According to LAK with a full core hole on r2SCAN geometries, an O atom (neighbours Ga at 1.85 Å (which has 4 O), Ga at 1.86 Å (4 O), In at 2.13 Å (4 O); 2.95 Å from the defect) at an O vacancy (charge 0; the missing O was bonded to 3 In and 1 Ga; nearest metals In at 1.5 Å, In at 2.1 Å, Ga at 2.5 Å, In at 2.8 Å and Ga at 3.5 Å) in amorphous InGaZnO4 (remark: such values missed their lab check; a learned potential made the glass) has a shift in the O K-edge absorption threshold with respect to the same atom without the defect of 0.25 eV and an O K-edge absorption centroid shift relative to the same atom without the defect of 0.22 eV.